Computed values

crystal	space group	case	functional	result
Al3InN3As	R3m	(0001) in-plane biaxial strain of +1.5%	r²SCAN	electronic density of states near the Fermi level (within about 0.2 eV) 0.087 states/eV per atom; avg. in-plane stress (+ = tension) 3.418 GPa
BiAl2SbTe4	P2/m	at 1 GPa	r²SCAN	electronic density of states near the Fermi level (within about 0.2 eV) 0.444 states/eV per atom
Al3Pd2Ba	P6/mmm	-	r²SCAN	electronic density of states near the Fermi level (within about 0.2 eV) 0.660 states/eV per atom; directionally averaged bare plasma frequency 5.630 eV; Drude plasma frequency for light polarized along c 6.620 eV; product of resistivity and electron mean free path, averaged over directions 10.40 10⁻¹⁶ Ω m²; ρ0λ within the basal plane 11.57 10⁻¹⁶ Ω m²; out-of-plane (c-axis) ρλ product 8.649 10⁻¹⁶ Ω m²
MoRh2	P63/mmc	-	N12	electronic density of states near the Fermi level (within about 0.2 eV) 1.063 states/eV per atom
Li3AgTe	P63/m	-	r²SCAN	electronic density of states near the Fermi level (within about 0.2 eV) 0.276 states/eV per atom
Ga2Co2LaB	P4/mmm	shear strain of +3.38% between the [100] and [001] directions	SCAN+rVV10	electronic density of states near the Fermi level (within about 0.2 eV) 0.415 states/eV per atom; spin polarisation near the Fermi level 41.10 %; maximum local spin moment 0.912 μB
FeCo2Ga	Fm-3m	+1.5% uniaxial strain along [111]	r²SCAN	electronic density of states near the Fermi level (within about 0.2 eV) 0.421 states/eV per atom; avg. Fermi velocity vF 4.712 10⁵ m/s; spin polarisation near the Fermi level -12.53 %; maximum local spin moment 2.970 μB; E_strained − E_unstrained 2.727 meV per atom; uniaxial stress (+ tensile, − compressive) 4.913 GPa
PdNbTa2	P4/mmm	-	PBEsol	electronic density of states near the Fermi level (within about 0.2 eV) 0.924 states/eV per atom; avg. Fermi velocity vF 3.778 10⁵ m/s; Hill shear modulus 71.88 GPa; Young's modulus (Voigt–Reuss–Hill average) 193.9 GPa; stiffness matrix element C11 316.2 GPa; stiffness matrix element C12 143.1 GPa